Computed values

Task: estimate the r²SCAN+rVV10 result for an N atom (bonded to N) of intact adsorbed N2O on hydroxylated monoclinic HfO2(001) surface (7.6 bridging OH/nm²) (adsorbed at a surface density of 0.95 × 10¹⁴ per cm²).
Answer: length of the N–N bond 1.12 Å and z coordinate relative to the highest non-hydrogen atom of the slab without adsorbate 2.6 Å

Task: estimate the HSE06 at r²SCAN's lattice result for B on Al's site next to interstitial N in wurtzite AlN (space group P63mc) (charge +3, Cs symmetry) (remark: the structure may be metastable in r2SCAN).
Answer: shortest N–N bond length at the defect 1.271 Å and ⟨d(B–N)⟩ over 3 N neighbors of the defect B 1.460 Å